Computed values

SrCo2(PO4)2 [P-1], at 300 K
functional: r2SCAN+U
cubic forces at classical thermal displacements percent of harmonic: 14
four phonon percent of heat carrying phonons scattering: 19
tunnelling percent of conductivity: 15